Si3H8 adsorbed on Si-terminated CoSi2(111) precovered with 6.3 CH2CHCH2 per nm², 1.12 nm² cell; rev-vdW-DF2 (remark: this method missed its lab check on clean surfaces; the surface itself rearranges; the search may have missed a lower arrangement of the layer); adsorbate binding energy (negative = attractive): -0.46 eV; ΔE_ads relative to the clean surface (positive = weaker adsorption): 0.06 eV
H2S on θ-TaN(0001) capped by one full layer of NH standing in for the next N layer, intact molecule, surface coverage 1.12 nm^-2; RPA@PBEsol//r2SCAN+rVV10 (remark: not checked against measurements; an idealized termination); electronic adsorption energy ΔE_ads, exothermic negative: -0.17 eV